Within DFT-r2SCAN, an O atom (bonded to 3 In; 3.09 Å from the defect) at interstitial H (charge -1; as a hydroxyl; nearest metals Zn at 2.3 Å, Ga at 2.6 Å, In at 2.7 Å, In at 2.7 Å and In at 2.8 Å) in In-Ga-Zn oxide (amorphous, 1:2:1 metal atomic ratio) (remark: not checked against measurements; a learned potential made the glass; metals trap two of the electrons, and in HSE06 such forms are almost never as stable as charge +1; includes a lasting rearrangement of the glass; without the cell's charged background, about 0.2 eV higher per unit of positive charge; with the core hole its sign may differ) is found to have an O 1s binding energy shift without final-state effects, relative to the O average in the defect-free film of -0.78 eV and an O 1s binding energy shift in the initial-state approximation, relative to the same atom without the defect of -0.21 eV.

Si–O bond cleavage in Si(OH)₃-OSiH₃ (a cluster model of SiO₂) by H₃PO₄ in aqueous solution (microsolvated by 2 extra waters, 1 mol/L etchant, associative route) was studied in PBE0-D3(BJ)/SMD//B3LYP-D4 (remark: this method missed its lab check), where its Gibbs free energy barrier at 25 °C (largest rise from the reactants or any preceding minimum) equals 62.4 kJ/mol and its log10 of the Eyring rate constant per bond (s⁻¹) at 25 °C and 1 M etchant equals 1.9.

an interstitial Zn atom in phosphosilicate glass with P/Si ratio 1/8 (defect charge 0, ensemble average over cells) was studied in DFT-r2SCAN (remark: not checked against measurements; the glass is a bond-switching model), where its migration barrier over 10 Å from the lowest-energy site equals 1.78 eV.

Within r2SCAN+rVV10, wurtzite ZnO with Ce on 4.17% of the cation sites and compensating vacancies on 4.17% of the cation sites (stress-free, one quasi-random Zn44Ce2O48 cell, uniform polarization reversal through the layered hexagonal structure) (remark: this method missed its lab check; includes an atom's hop to another site; real films switch at far lower fields) is found to have an intrinsic coercive field from max. dE/dP along the path, forward switching of 18.3 MV/cm and an E_c (intrinsic, max. path slope, backward) of 16.4 MV/cm.

Within BEEF-vdW on rev-vdW-DF2 geometries, an ordered monolayer of the thiol C11H25NS (R-SH → RS* + ½ H2, R = 11-aminoundecyl) on pristine Co(0001) (3.81 molecules per square nanometre, with 1 in the computational cell) (remark: not checked against measurements) is found to have a ΔE_rxn per molecule (vs uncoated surface + gas, negative if favourable) of -1.97 eV and a surface work function prior to functionalisation of 5.14 eV.

The band of the O-H stretch of OH bonded to two Hf (3 modes per cell) at the reacting site before the step O-H* + O-Hf(OH)3* → (O)2Hf(OH)2* + H2O (earlier: HfCl4 binds at O-H and loses Cl as HCl, then H2O replaces the grafted group's Cl with OH, releasing HCl (three times)) on hydroxylated m-HfO₂(1̄11) (2.3 terminal OH and 2.3 μ-OH per nm²) (slab model with a cell area of 1.3 nm²) was studied in rev-vdW-DF2 (remark: not checked against measurements), where its integrated IR absorption intensity per cell, polarised along the surface normal equals 4.7 km/mol.

Within RPBE on rescaled r2SCAN geometries, an isolated [21̄1̄0] wire in vacuum, 0.56 nm in diameter, of Al₃Cu₂ (P3̄m1, #164) (7 atoms per unit cell, composition Al₄Cu₃) (remark: this method missed its lab check on elements' work functions) is found to have an electron work function of 4.16 eV.

1L-Al₂Te₃ (α-In₂Se₃ type) (in a form with sixfold metals and the middle anion off-centre, on the polar form's lattice) was studied in r2SCAN+rVV10 (remark: not checked against measurements), where its total-energy difference E − E(polar) equals 141.88 meV per 5-atom cell.

The reaction Bi(CH3)3(g) → Bi(CH3)2* + CH3* (dissociative adsorption; Bi(CH3)2 goes to the As atom and CH3 to the Ga atom) at two bonded surface atoms (bare Ga and bare As) on clean GaAs(110) (1.35 nm² cell) was studied in r2SCAN+rVV10 (remark: this method missed its lab check on barriers), where its activation energy from the adsorbed state equals 1.19 eV, its E_TS relative to separated reactants equals 0.29 eV, its reverse reaction barrier equals 1.89 eV and its overall activation energy, largest rise from any state to a later one equals 1.19 eV.

An O atom (bonded to 4 Zn; 2.87 Å from the defect) at an O vacancy (charge 0; the missing O was bonded to 4 Zn; nearest metals Zn at 1.6 Å, Zn at 1.7 Å, Zn at 1.7 Å, Zn at 2.0 Å and Zn at 3.1 Å) in amorphous Ga-Zn oxide (Ga:Zn = 1:5) was studied in DFT-r2SCAN (remark: not checked against measurements; a learned potential made the glass; with the core hole its sign may differ), where its O 1s binding energy shift without final-state effects, relative to the O average in the defect-free film equals 0.03 eV and its O 1s binding energy shift in the initial-state approximation, relative to the same atom without the defect equals 0.00 eV.

Within rev-vdW-DF2, cyclo[C(CH₂)CHCHCHCH]* on ZrSi₂(021), Si termination, indexed with c < a < b (remark: this method missed its lab check on binding energies) is found to have a G_ads (harmonic), 10 Pa, 200 °C of -0.97 eV, a G_ads (harmonic), 10 Pa, 300 °C of -0.69 eV and a G_ads (harmonic), 10 Pa, 400 °C of -0.42 eV.

A Si atom (bonded to 2 Cl, and to O of the surface) of intact adsorbed SiCl2 on α-quartz SiO2(0001) with 9.7 geminal silanols per nm² (coverage 0.70 per nm²) was studied in HSE06 ΔSCF on r2SCAN+rVV10 geometries (remark: its lab check passed, but had no case like this), where its E_B(Si 2p3/2) (adsorbate-free surface E_vac = 0, calibrated to one experimental line) equals 107.82 eV and its Si 2p3/2 binding energy shift relative to the substrate peak equals -0.92 eV.

Within PBEsol on r2SCAN geometries, dissolved Fe in Ta (P42/mnm) (remark: the same calculation in r2SCAN missed its lab check) is found to have a Q_int (equilibrium, from the most stable site) of 2.79 eV.

Within rev-vdW-DF2, atomic O on Mo₃Si(110), Si termination, precovered by 14.8 Si per nm² (periodic surface cell of 1.35 square nanometres) (remark: the surface itself rearranges; the layer has a lower arrangement that the search missed) is found to have a shortest O-Si distance (adsorbate O, surface Si) of 1.68 Å.

Within transition-state theory with Eckart tunneling on r2SCAN-D4//ωB97X-D3(BJ), the vapor-phase conversion of WO(CH₃)₃Cl and Al(CH₃)₃ into WO(CH₃)₄ and Al(CH₃)₂Cl by exchange of ligands (remark: not checked against measurements; overstated, as the saddle lies below the reactants) is found to have a common logarithm of the high-pressure limiting rate coefficient in cm³ molecule⁻¹ s⁻¹ at 100 °C of -11.7, a common logarithm of the high-pressure limiting rate coefficient in cm³ molecule⁻¹ s⁻¹ at 200 °C of -12.7, a common logarithm of the high-pressure limiting rate coefficient in cm³ molecule⁻¹ s⁻¹ at 300 °C of -13.3 and a common logarithm of the high-pressure limiting rate coefficient in cm³ molecule⁻¹ s⁻¹ at 400 °C of -13.7.

Zn diffusion via vacancies in tantalum hemicarbide (P3̄m1, #164) (Ta-site substitutional–vacancy pair, vacancy also on the Ta site) was studied in DFT-r2SCAN, where its local magnetic moment on Zn in the most stable configuration equals 0 μB, its relaxation volume Ω_rel of the lowest-energy state equals -3.0 Å^3, its shortest Zn-C distance in the lowest-energy state equals 2.30 Å and its shortest Zn-Ta distance in the lowest-energy state equals 2.86 Å.

the gas-phase dissociation GeMe3(dmp) → GeMe3 + dmp (dmp: 3-dimethylaminopropyl) was studied in B2GP-PLYP-D3(BJ)//ωB97X-D3(BJ) (remark: not checked against measurements), where its D_0 equals 3.33 eV.

F bound to the W vacancy in tungsten disilicide (I4/mmm, #139) (W vacancy creation plus F insertion beside 1 Si, chemical potentials set by F₂ gas and pure tungsten) was studied in r2SCAN+rVV10 on rescaled r2SCAN geometries (remark: not checked against measurements; vacancy energies converge slowly with the cell's size in this crystal), where its dissolution energy neglecting zero-point vibrations equals 1.47 eV and its heat of solution with the ZPE correction calculated in r2SCAN equals 1.51 eV.

The reaction SiH2Br2(g) → SiH2Br* + Br* (dissociative adsorption) at two neighbouring rebonded atoms at a step's foot (bare Si and bare Si) on otherwise H-covered Si(001)-2×1 with rebonded SB steps (4.73 nm² cell) was studied in RPBE//r2SCAN+rVV10 (remark: not checked against measurements), where its adsorption energy prior to reaction, negative for binding equals 0.08 eV and its E(product) − E(separated reactants) equals -2.00 eV.

Within rev-vdW-DF2, an ordered monolayer of the amine C10H6F17N (R-NH2 → RNH2*, R = 1H,1H,2H,2H-perfluorodecyl) on pristine TiN(100) (3.74 molecules per square nanometre, with 2 in the computational cell) (remark: this kind of calculation missed its lab check; such tilts were far too large) is found to have an average tilt of the tails away from the perpendicular to the surface of 14.5 degrees.

Within binary-encounter-Bethe (BEB) theory on G0W0 levels//ωB97X-D3(BJ), gaseous c-C5H10 (name: cyclopentane) (remark: not checked against measurements) is found to have a total electron ionization cross section at 12 eV of 0.0738 Å², a total electron ionization cross section at 15 eV of 1.68 Å², a total electron ionization cross section at 20 eV of 4.86 Å², a total electron ionization cross section at 30 eV of 9.65 Å², a total electron ionization cross section at 50 eV of 13.5 Å² and a total electron ionization cross section at 70 eV of 14.2 Å².

An In atom (bonded to 5 O; to 6 O without the defect; 2.23 Å from the defect) at an O vacancy (charge +2; the missing O was bonded to 3 In and 1 Ga; nearest metals In at 2.2 Å, Ga at 2.2 Å, In at 2.3 Å, In at 2.5 Å and In at 3.3 Å) in amorphous InGaO_x (In/Ga = 3/1) was studied in DFT-r2SCAN (remark: such values missed their lab check, which had only other elements; a learned potential made the glass; the structure isn't a minimum in HSE06), where its C_Q (e²qQ/h) of ¹¹⁵In equals 324 MHz and its quadrupolar asymmetry parameter η_Q equals 0.17.

Within PBEsol on HSE06 geometries, Ti substituting for Ga next to Be substituting for Ga in β-gallium oxide (charge +1, spin 1/2, on the Ga site with 4 O at a mean 1.84 Å and the Ga site with 6 O at a mean 2.00 Å, about Cs symmetry, nucleus: O with 1 Be at 1.92 Å and 2 Ga at 2.10 Å, with the most spin) is found to have a ¹⁷O isotropic hyperfine coupling constant of -26.6 MHz, an axial component of the ¹⁷O hyperfine tensor, (A∥ − A_iso)/2 of -95.2 MHz, a nuclear quadrupole coupling constant of ¹⁷O of -8.64 MHz and a net spin within the atom's Voronoi cell of 0.660 electrons.

the encounter complex in the gas-phase protolytic reaction of Nb(OH)₂F₃ with H₂O yielding Nb(OH)₃F₂ and HF (multiplicity = 1) was studied in PW6B95-D3(BJ)//ωB97X-D3(BJ) (remark: not checked against measurements), where its enthalpy change from the free reactants at 298 K equals -62.2 kJ/mol.

Within DFT-HSE06, Ti substituting for Zr next to C substituting for O in monoclinic zirconia (P2₁/c, #14) (charge -1, spin 1/2, on the O site with 4 Zr at a mean 2.21 Å, about C1 symmetry, nucleus: Zr with 6 O at 2.04 to 2.30 Å and 1 C at 2.35 Å, 2.35 Å from the atom with the most spin) (remark: hardly checked against measurements for such a metal; this charge is never the stable one; the isotropic part is numerically unsure by about 3 MHz; the isotropic part lacks core polarization) is found to have an A(⁹¹Zr) principal value (smallest in magnitude) of -57.0 MHz, a ⁹¹Zr principal hyperfine coupling constant of intermediate magnitude of -59.5 MHz and a ⁹¹Zr hyperfine interaction tensor eigenvalue of greatest magnitude of -104 MHz.

Within PBE0-D3(BJ)//ωB97X-D3(BJ), the vapor-phase conversion of WO₂Cl₂ and BBr₃ into WO₂BrCl and BBr₂Cl by exchange of ligands (remark: not checked against measurements) is found to have a ΔH_TS (298 K, singlet, step 1 of 2, vs. separated reactants) of 27.6 kJ/mol.

The reaction Hf* + 4 F* + 4 Hacac(g) → Hf vacancy + Hf(acac)4(g) + 4 HF(g) at a top Hf atom (originally bonded to 6 F) on HfOF₂ (amorphous) (in-plane supercell area: 1.39 nm2) was studied in rev-vdW-DF2//r2SCAN+rVV10 (remark: r2SCAN+rVV10 missed its lab check on which materials etch; one site of one small amorphous model), where its overall energy of reaction per atom etched equals 2.61 eV.

Within DFT-r2SCAN, interstitial H next to interstitial H in sphalerite-type cadmium telluride (0 charge state, point group D2d) is found to have a d(H–H) at the defect (64-site cell, 1 k-point) of 0.747 Å and a net spin magnetic moment of 0 μB.

N bound to the Ti vacancy in AlTi₂C (P6₃/mmc, #194) (N with 2 Al and 2 Ti neighbors, one Al having left its site to become an antisite on the Ti sublattice, including vacancy formation, N and Ti chemical potentials from gaseous N₂ and pure Ti) was studied in r2SCAN+rVV10 on rescaled r2SCAN geometries (remark: not checked against measurements), where its dissolution energy neglecting zero-point vibrations equals 2.90 eV and its heat of solution with the ZPE correction calculated in r2SCAN equals 2.90 eV.

An O atom (bonded to 4 Zn at 1.92 to 1.99 Å) in amorphous Ga-Zn oxide (Ga:Zn = 1:2) (defect-free, quenched sample 7) was studied in HSE06 on r2SCAN geometries (remark: such values missed their lab check; a learned potential made the glass), where its ¹⁷O quadrupolar coupling constant C_Q equals 1.70 MHz.

The N PKA in gallium nitride (P6₃mc, #186) (wurtzite, PKA bonded to 4 Ga, 192-atom supercell at 0 K, launched toward a bonded neighbor about 3° off that bond axis, 3° from the direction to a bonded neighbor, 71° from the c axis, impact parameter 0.1 Å with the Ga atom 1.9 Å ahead) was studied in r2SCAN molecular dynamics (remark: not checked against measurements), where its stored energy E_stored of the relaxed displacement damage from a primary knock-on atom of 29.7 eV equals 8.17 eV.

Within r2SCAN+rVV10, a single Al atom adsorbed on monolayer hexagonal BN (remark: this method missed its lab check on barriers) is found to have a ΔE_hop, easy direction of 0.028 eV.